With HSE06 hybrid DFT, we obtain for the ZrHfCN (100) surface (space group #119) (6.9 Å thick film) (remark: doubtful) a mean density of states in a window of roughly ±0.2 eV centred on EF of 0.230 states/eV per atom.
With HSE06 hybrid DFT, we obtain for the Hf2CBi (11-20) surface (space group #194) (8.5 Å thick film) (remark: doubtful) a mean density of states in a window of roughly ±0.2 eV centred on EF of 0.349 states/eV per atom.
With DFT (PBEsol), we obtain for InMnHf2 (space group #123) a mean density of states in a window of roughly ±0.2 eV centred on EF of 0.463 states/eV per atom and a Fermi-surface average of vF of 3.236 10⁵ m/s.
With DFT-LDA, we obtain for the TiSiGe (010) surface (space group #43) (10.8 Å thick film) a mean density of states in a window of roughly ±0.2 eV centred on EF of 0.713 states/eV per atom.